[MACE-MPA-0 (machine-learned potential)] Cd3HgS3Te in P3m1, trigonal, keeping the HgMg3S3Te lattice: incompressibility = 60 GPa
[SevenNet-0 (machine-learned potential)] Li3O4V in I-43m, cubic: incompressibility = 73 GPa